DFT results

r²SCAN+rVV10 predicts that a self-trapped electron in GeSeS in P21/c (remark: no self-trapped carrier was found) has a polaron self-trapping energy of 0.00 eV. DD-RSH-CAM predicts that an Al substitutional on Zn (Al_Zn) in CsTmZnTe₃ in Cmcm, no. 63 (remark: 4f levels left out) has an E(−/+) - E_VBM of 2.25 eV and an E_CBM - E(−/+) of 0.21 eV. DFT (r2SCAN) predicts that the (001) facet of Zr₄CuSi₄ in C2/m, no. 12 (ZrSi-terminated, with ZrSi and Cu beneath) has a specific surface energy of 1.9 J/m2. DD-RSH-CAM predicts that a missing S atom (v_S) in Rb₃Ac₂BiS₆ in C2/m, no. 12 (Wyckoff position 8j (0.23, 0.34, 0.71)) has an E(0/2+) - E_VBM of 2.34 eV and an E_CBM - E(0/2+) of 2.00 eV. r²SCAN with HSE06 band edges predicts that an O interstitial (Oᵢ) in Ba₂Bi₂O₇ in Imma, no. 74 has an E(+/2+) - E_VBM of 0.17 eV, an E_CBM - E(+/2+) of 1.26 eV, an E(0/+) - E_VBM of 0.93 eV and an E_CBM - E(0/+) of 0.50 eV. DFT (r2SCAN) predicts that a dilute Sn solute in L10 NiCu (remark: it replaces Cu) has a solution energy at the solubility limit of 0.11 eV and a misfit volume ΔV of 8.4 Å³ per solute atom. r²SCAN+rVV10 gives CmHCl2 in R3m a depth of the monolayer conduction band minimum below the vacuum level of 3.71 eV, a layer thickness d (between outermost atomic centres) of 3.56 angstrom, a layer strain upon isolation from the bulk of 0.0 %, a bulk interlayer spacing of 6.48 angstrom and a minimum interlayer atom–atom distance of 3.67 angstrom. r²SCAN with HSE06 band edges gives a N substitutional on S (N_S) in cubic ZnIn₂S₄ in Fd-3m, no. 227 (in the growth environment that most promotes this defect) a defect formation energy at mid-gap of 2.88 eV. r²SCAN with HSE06 band edges predicts that a Ni substitutional on Ca (Ni_Ca) in CaBi₂O₄ in C2/c, no. 15 (at (0.21, 0.21, 0.34), Wyckoff 8f, defect E_form minimized over allowed chemical potentials) has a defect formation energy at mid-gap of 0.67 eV. r²SCAN+rVV10 gives Mo₂Te₃Se in Pm, no. 6 a vacuum level difference between the two sides of the monolayer of 0.42 eV, a layer thickness d (between outermost atomic centres) of 3.90 angstrom, a layer strain upon isolation from the bulk of -0.3 %, a bulk interlayer spacing of 7.03 angstrom and a minimum interlayer atom–atom distance of 3.76 angstrom. hybrid DFT (HSE06) gives a C substitutional on O (C_O) in α-La₂WO₆ (4b site (0.24, 0.8, 0.23)) an E(3+/4+) - E_VBM of 2.91 eV, an E_CBM - E(3+/4+) of 1.42 eV, an E(2−/0) - E_VBM of 3.13 eV and an E_CBM - E(2−/0) of 1.21 eV. r²SCAN+rVV10 predicts that a neutral missing Se atom (v_Se) in Ge₂Sb₂Se₅ in P-3m1, no. 164 (Wyckoff position 2d (1/3, 2/3, 0.8), Se-rich conditions) has a formation energy of 1.6 eV. hybrid DFT (HSE06) predicts that the (010) facet of CaZnO₂ in Pna2₁, no. 33 (O-terminated, with CaZn, O and CaZnO beneath, from the bulk band edges) has a conduction band minimum below the vacuum level of 1.8 eV. r²SCAN with HSE06 band edges predicts that a Nd substitutional on Zr (Nd_Zr) in HfZr₃O₈ in I-42m, no. 121 (2b site (0, 0, 0.5), under growth conditions most favorable to the defect) has a defect formation energy at mid-gap of 0.08 eV. r²SCAN+U predicts that the (001) facet of LiMnPO₄ in Cmcm, no. 63 (terminated by half a plane of Mn, with O beneath) has an energy of the lowest unoccupied surface state below the CBM of 0.87 eV and a mean of the two principal surface stresses (tension positive) of 0.9 N/m. Experiment gives WS2 (R3m) an optical gap of 2.07 eV (3R). r²SCAN+rVV10 gives 3R-WS₂ a calculated energy gap of 1.2 eV.